Simulation summary

Calculations on Ru3Rh2Co7 (P3m1) with MACE-MPA-0 (machine-learned potential) yield a compression modulus of 225 GPa.
With SevenNet-0 (machine-learned potential), we obtain for CrPt₁₂Pd₃ (P4/mmm) a compression modulus of 221 GPa.
With PET-MAD-S 1.6 (machine-learned potential), we obtain for Ca3Pd2Au7 (C2/m) a compression modulus of 102 GPa.
With SevenNet-l3i5 (machine-learned potential), we obtain for Fe₇InN₂ (Fm3̄m) a compression modulus of 258 GPa.
With r2SCAN, we obtain for Co₂NiAl₃ (Cmmm) a compression modulus of 178 GPa.
Calculations on SrAu₂Ga₂Sn (P3̄m1) with PBEsol yield a compression modulus of 62 GPa.
With MACE-MPA-0 (machine-learned potential), we obtain for Ti₆CoCu₅ (C2/m) (remark: doubtful: it relaxed to a cell whose proportions differ from the given one's by over 8%) a compression modulus of 117 GPa.
Calculations on Ba₄O₃ (P4̄3m) with MACE-MPA-0 (machine-learned potential) yield a compression modulus of 23 GPa.
Calculations on VRhNi₂ (P4/mmm) with PBEsol yield a compression modulus of 255 GPa.
With N12, we obtain for Sr₅PbTe₆ (P3̄1m) a compression modulus of 34 GPa.
With PET-OMat-S (machine-learned potential), we obtain for CoNi₃Cu₂ (P3m1) a compression modulus of 180 GPa.
Calculations on Ag₄Pt₅ (I4/mmm) with r2SCAN yield a compression modulus of 178 GPa.
Calculations on CaHf3N4 (P63/mmc) with SevenNet-l3i5 (machine-learned potential) yield a compression modulus of 204 GPa.
With PBEsol, we obtain for LaFe₂Si (R3m) a compression modulus of 110 GPa.
With r²SCAN+rVV10, we obtain for InSbS₂ (Cm) a compression modulus of 30 GPa.
Calculations on TiVInC (P6₃mc) with PBEsol yield a compression modulus of 142 GPa.